Calculated properties

We ran HSE06 on r2SCAN geometries on an O atom (bonded to 3 In at 2.05 to 2.21 Å) in a-In–Ga–Zn–O with cation ratio In:Ga:Zn = 10:1:1 (quenched sample no. 1, free of defects) (remark: such values missed their lab check; a learned potential made the glass) and found that its quadrupole coupling C_Q of ¹⁷O is 5.98 MHz.
We ran r2SCAN+rVV10 on a single Rh adatom on clean NiSi(010) (Pnma setting with b as the shortest axis) (remark: this method missed its lab check on barriers; probably depends on the cell's size; the thin slab distorts; the surface is metastable, as it has a lower form) and found that its hopping diffusion barrier in the easiest direction is 1.349 eV.
We ran B3LYP-D4/C-PCM on the second intermediate in the aqueous cleavage of the Ge-Ge bond of Ge(SiH3)2(OH)-GeH3 (a cluster model of SiGe) by water (3 further explicit waters, in pure water, associative path; at this point: with the bond broken and a new group on the center) and found that its Ge-Ge distance (bond to the leaving group) is 4.170 Å.
We ran DFT (r2SCAN) on interstitial hydrogen in amorphous Ga₂O₃ (Ga-bound H in charge state -1, bond length 1.57 Å, min. H···O separation 2.50 Å) (remark: a learned potential made the glass; this method's wavenumbers just missed their lab check) and found that its highest harmonic wavenumber of H is 1865 cm-1 and its Bader charge of H is -0.43 e.
We ran DFT (r2SCAN) on an O atom (bonded to 1 In and 2 Ga; 3.62 Å from the defect) at an O vacancy holding one H (charge -1; as H on metal; the missing O was bonded to 1 Ga and 3 Zn; nearest metals Zn at 1.7 Å, Zn at 1.8 Å, Zn at 2.3 Å, Ga at 2.8 Å and In at 3.5 Å) in a-In–Ga–Zn–O with cation ratio In:Ga:Zn = 1:2:1 (remark: such values missed their lab check; a learned potential made the glass; metals trap two of the electrons, and in HSE06 such forms are almost never as stable as charge +1) and found that its quadrupole coupling C_Q of ¹⁷O is 5.39 MHz and its field-gradient asymmetry η is 0.34.
When a free-standing 0.75 nm thick (100) film of RuAl (Pm-3m) (5 atomic layers, both faces Al-terminated, with 5.6 O atoms/nm² adsorbed in an ordered layer on the top face) is calculated with DFT (r2SCAN), the relaxed interlayer spacing (layers 1 and 2 from the top) is 1.403 Å, the relaxed interlayer spacing (layers 2 and 3 from the top) is 1.488 Å and the relaxed interlayer spacing (layers 3 and 4 from the top) is 1.542 Å.
We ran HSE06 on r2SCAN geometries on an In atom (bonded to 6 O; 3.62 Å from the defect) at interstitial H (charge -1; as H on metal; nearest metals Zn at 1.7 Å, In at 1.8 Å, Zn at 2.6 Å, Zn at 3.1 Å and Ga at 3.2 Å) in a-In–Ga–Zn–O with cation ratio In:Ga:Zn = 5:1:3 (remark: such values missed their lab check, which had only other elements; a learned potential made the glass; usually not the lowest form at this charge) and found that its quadrupole coupling C_Q of ¹¹⁵In is 166 MHz.
We ran HSE06 on r2SCAN geometries on a Zn atom (neighbours O at 2.01, 2.01 and 2.13 Å; nearest metal Ga at 2.68 Å; 3.33 Å from the defect) at an O vacancy holding one H (charge 0; as H on metal; the missing O was bonded to 2 Ga and 2 Zn; nearest metals Ga at 1.8 Å, Zn at 2.6 Å, Zn at 2.8 Å, Zn at 3.3 Å and Ga at 3.4 Å) in amorphous gallium zinc oxide with an atomic Ga:Zn ratio of 1:2 (remark: not checked against measurements; a learned potential made the glass; the isotropic part lacks core polarization; this form is never the stable one in HSE06) and found that its isotropic ⁶⁷Zn hyperfine coupling is 264 MHz, its principal ⁶⁷Zn hyperfine value (smallest in size) is 252 MHz, its principal ⁶⁷Zn hyperfine value (middle in size) is 255 MHz and its principal ⁶⁷Zn hyperfine value (largest in size) is 284 MHz.
When the gas-phase dissociative electron attachment e⁻ + TiCpCl → TiCl + Cp⁻ is calculated with PBE0-D3(BJ)//ωB97X-D3(BJ) (remark: not checked against measurements), the thermochemical threshold energy at 0 K is 2.79 eV.
We ran scalar-relativistic ωB97M-V on the Ti–Ag pair (neutral atoms, isolated) (most stable electronic state found, E = 0 for the dissociated atoms) (remark: not checked against measurements) and found that its interaction energy (0.6 Å apart) is 994.0 eV, its interaction energy (0.7 Å apart) is 558.7 eV, its interaction energy (0.8 Å apart) is 326.2 eV, its interaction energy (0.9 Å apart) is 199.2 eV, its interaction energy (1 Å apart) is 125.8 eV and its interaction energy (1.1 Å apart) is 80.99 eV.
When the band of the rock of NH2 bonded to Al (mixed with the wag of NH2 bonded to Al; bend of NH bonded to Al and Hf; the lower in wavenumber of 2 such; one mode per cell) at the reacting site after the step N-H* + Hf(NMe2)4 → N-Hf(NMe2)3* + HNMe2 on NH₂/H-terminated AlN(101̄0) (one NH₂ on each surface Al, one H on each surface N) (slab model with a cell area of 0.9 nm²) is calculated with r2SCAN+rVV10 (remark: noisy force constants; the product may have lower forms; less sure, as it couples to atoms that were held), the share of the named motion in the band is 48 %.
We ran HSE06-D3(BJ)//r2SCAN+rVV10 on the reaction O-[C4H12NSi]* + MoOF4 → O-MoOF3* + [C4H12NSi]F at a full inhibitor layer of bis(dimethylamino)dimethylsilane (bound by SiMe2(NMe2)2 + H* → SiC4H12N* + C2H7N; 2.1 per nm²), less one molecule per cell, on a-SiO₂ slab with 4.1 surface OH per nm² (1.45 nm² periodic slab model) (remark: not checked against measurements; an unconfirmed saddle; one patch of a glass that a learned potential made; the reference layer relaxed to a lower form; the slab has a lower form) and found that its transition-state energy (relative to the separated reactants) is 0.56 eV.
When a vacancy of N in Si2N2O (Cmc21) (charge 0, spin 1/2, about C1 symmetry, nucleus: Si with 1 O at 1.63 Å and 2 N at 1.72 to 1.75 Å, 3.22 Å from the atom with the most spin) is calculated with PBEsol on HSE06 geometries (remark: a lower, rearranged state exists; the state is in doubt), the net spin on the atom (in its Voronoi cell) is 0.166 electrons.
When a surface Cu atom (bonded to 9 Cu, and to S of the adsorbate; 0.1 Å above the adsorbate-free surface's top heavy atom; one of 3 alike) beside reacted COS (split into CO (on Cu) and S (on Cu)) on bare Cu(111) (coverage 1.14 per nm²) is calculated with r2SCAN+rVV10 (remark: other products may be lower), the shortest bond length Cu-Cu is 2.48 Å, the longest bond length Cu-Cu is 2.64 Å and the bond length Cu-S (to the adsorbate) is 2.21 Å.
We ran r2SCAN with semicore states on an O atom (bonded to 1 In and 2 Ga at 1.85 to 2.09 Å) in a-In–Ga–Zn–O with cation ratio In:Ga:Zn = 3:2:1 (quenched sample no. 1, free of defects) (remark: such values missed their lab check; a learned potential made the glass) and found that its quadrupole coupling C_Q of ¹⁷O is 4.04 MHz.
When electron-impact cracking of FeF₂(CO)₂ gas to FeF(CO)₂⁺ + F + 2e⁻ is calculated with ωB97M-V//ωB97X-D3(BJ) (remark: not checked against measurements), the thermochemical threshold energy at 0 K is 12.17 eV.
When the reaction [C4H9S]* + MoCl5 → Cl* + [C4H9S]MoCl4 at a full inhibitor layer of butanethiol (bound by BuSH → C4H9S* + ½ H2; 5.7 per nm²) on bare Ru(0001) slab (1.57 nm² periodic slab model) is calculated with optB88-vdW//r2SCAN+rVV10 (remark: not checked against measurements; the separated products may be too high), the reaction energy (from the separated reactants to the separated products) is 0.69 eV.
We ran ωB97M-V//ωB97X-D3(BJ) on dissociative ionization of gaseous TiBr₄ into TiBr₃ + Br⁺ + 2 e⁻ by electron impact (remark: not checked against measurements; unsure, as CCSD(T) disagrees) and found that its thermochemical threshold energy at 0 K is 14.55 eV.
We ran scalar-relativistic r2SCAN on the Cd–Ba pair (neutral atoms, isolated) (lowest state found, repulsive part of V(R), classical collision of moving Ba with stationary Cd, lab-frame projectile energy) (remark: not checked against measurements) and found that its nuclear stopping cross section (at 222 eV) is 622 eV Å², its nuclear stopping cross section (at 666 eV) is 1190 eV Å², its nuclear stopping cross section (at 2222 eV) is 2280 eV Å² and its nuclear stopping cross section (at 6665 eV) is 3680 eV Å².
When AlBrI adsorbed on Al-terminated γ-TiAl(110) is calculated with rev-vdW-DF2, the net Bader charge on the adsorbate is -0.78 e, the work function change on adsorption (one adsorbate per 1.37 nm²) is 0.27 eV and the highest harmonic wavenumber of the adsorbate is 328 cm-1.
We ran r2SCAN-D4//ωB97X-D3(BJ) on dissociative ionization of gaseous ZrOI₂ into ZrOI + I⁺ + 2 e⁻ by electron impact (remark: not checked against measurements; includes a large, rough spin-orbit shift) and found that its thermochemical threshold energy at 0 K is 13.97 eV.
When a free-standing fluorite (Fm-3m) CeO₂(110) slab with 8 cation layers (1 NH₃(ads) per side per cell, cell area 42 Å²) is calculated with r2SCAN+rVV10 (remark: not checked against measurements; sensitive to the arrangement of H; the k-mesh can miss a band edge), the electron affinity (from the bulk band edge, mean of both faces) is 2.71 eV.
When the band of the rock of CH3 bonded to Si (mixed with the wag of SiH2 bonded to C and Si; Si-C stretch of CH3 bonded to Si; the lower in wavenumber of 2 such; one mode per cell) at the reacting site before the step SiH2CH3* → SiH* + CH4(g) (at two bonded surface atoms (Si-SiH2CH3 and Si-H)) on H-terminated Si(110) (apart from the reaction site) (slab model with a cell area of 1.3 nm²) is calculated with DFT (PBEsol) (remark: not checked against measurements), the infrared intensity (per cell, field normal to the surface) is 10 km/mol.
We ran r2SCAN+rVV10 on Ta_6 on β-Mo₂N-structured tetragonal W₂N(001), bare surface (minimum-energy configuration found, non-reacted with the surface) (remark: this method missed its lab check; a larger cell may hold a lower, longer shape; rests on an intact structure that is metastable against reacting with the surface; the slab's magnetism may be an artefact; the surface is metastable, as it has a lower form) and found that its binding energy per atom against isolated adatoms (positive if bound) is 0.86 eV, its energy to detach one atom as an isolated adatom is 0.98 eV, its energy per atom relative to the bulk metal is 0.72 eV, its binding energy per atom against free atoms (positive if bound) is 7.58 eV, its energy to split into adsorbed clusters of 4 and 2 atoms is 1.46 eV and its energy to split into adsorbed clusters of 3 and 3 atoms is 1.82 eV.
We ran r2SCAN+rVV10 on an unsupported (010) nanosheet of 10 cation layers taken from the θ polymorph of Al₂O₃ (C2/m) (indices defined for lattice constants 11.8, 2.9, 5.6 Å, nothing adsorbed) (remark: not checked against measurements) and found that its effective coordination number in cation layer 1 (counted from the surface, mean of both faces) is 3.7, its effective coordination number in cation layer 2 (counted from the surface, mean of both faces) is 4.3, its effective coordination number in cation layer 3 (counted from the surface, mean of both faces) is 4.8, its effective coordination number in cation layer 4 (counted from the surface, mean of both faces) is 4.9 and its effective coordination number in cation layer 5 (counted from the surface, mean of both faces) is 4.9.
When the etch step *OH + *OH → *O + H2O(g) (H2O forming from OH and a neighbouring OH; once the site has reacted with 2 HCl) on tetragonal SrTiO₃(001) (clean, SrO-terminated) (in-plane supercell area: 1.21 nm2) is calculated with ωB97M-V//r2SCAN+rVV10 (remark: not checked against measurements; the initial surface may have a lower form), the reaction energy (to the separated products) is 1.50 eV.
We ran ωB97M-V/SMD//B3LYP-D4 on HF + Si(NH₂)₂(OSiH₃)(NHSiH₃) → SiH₃(NH₂) + SiF(NH₂)₂(OSiH₃) (in water) (un-ionized molecules at 1 M in pure water, without explicit solvation) (remark: checked against only a few measurements; the continuum hydrates HF too weakly) and found that its Gibbs energy of reaction at 25 °C is -80.5 kJ/mol and its electronic energy of reaction is -72.7 kJ/mol.
When gaseous AsFBr⁺ (singlet, cation of: bromofluoroarsenic) is calculated with ωB97X-D3(BJ), the As-F distance is 1.679 Å, the As-Br distance is 2.185 Å and the Br-As-F angle is 101 degrees.
When the gas-phase reaction Ru(C2H5)Cp(CO)2 + Si(OH)(NH2)3 → Ru(OSi(NH2)3)Cp(CO)2 + C2H6 (second reactant: a molecular model of a silanol on nitride; surface modeled: silicon nitride) is calculated with ωB97X-D3(BJ), the Ru-C distance (reacting bond in the first reactant) is 2.13 Å, the Ru-C Mayer bond order (reacting bond in the first reactant) is 0.91, the Hirshfeld charge on the Ru in the first reactant is 0.33 e, the H-O distance (reacting bond in the second reactant) is 0.96 Å and the H-O Mayer bond order (reacting bond in the second reactant) is 0.94.
We ran rev-vdW-DF2 on the band of the antisymmetric Ge-H stretch of GeH3 bonded to Ge (2 modes per cell) at the reacting site before the step GeH3* → GeH* + H2(g) (at two bonded surface atoms (Ge-GeH3 and Ge-H)) on H-terminated Ge(110) (apart from the reaction site) (slab model with a cell area of 1.4 nm²) and found that its mean length of the stretching bonds is 1.541 Å.
We ran rev-vdW-DF2 on Al(CH3CH(CH2)CH3)(acac) adsorbed on Al/Sc-terminated Al3Sc(111) (acac: acetylacetonate) and found that its work function change on adsorption (one adsorbate per 2.03 nm²) is -0.53 eV and its highest harmonic wavenumber of the adsorbate is 3065 cm-1.
We ran DLPNO-CCSD(T)/CBS//B3LYP-D4 plus ωB97M-V/SMD solvation with no outer waters on the solution-phase equilibrium C₂H₄NO₂⁻ + [Pb(H₂O)₆]²⁺ ⇌ [Pb(C₂H₄NO₂)(H₂O)₃]⁺ + 3 H₂O (solvent: water) (ligand, in any protonation state: glycinate) (remark: the same calculation in ωB97M-V/SMD missed its lab check; the method's mean absolute error on like measurements is 9.5 log units) and found that its log10 of the binding constant at 25 °C is 14.3.